DFT results

Compound  Space group  Theory  Calculated density [g/cc]  Energy relative to the most stable decomposition products [meV per atom]  Cohesive energy E<sub>c</sub> [eV per atom]  Density of states at the Fermi level [per eV per atom]
Hf7Nb42Ge23  Pm  r2SCAN meta-GGA  8.98  125  6.03  0.72